Simulation summary

isolated Pd adatom on Cu(111)
functional: r2SCAN+rVV10
nearest-neighbor Cu distance at the lowest-energy site: 2.43 Å
adsorption height at the most stable site, measured from the clean surface's topmost atom: 1.89 Å
Bader charge at the lowest-energy site: -0.20 e
magnitude of the adatom's Hirshfeld magnetic moment (spin only) at the lowest-energy site: 0.00 μ_B
hcp-hollow energy minus fcc-hollow energy: 0.032 eV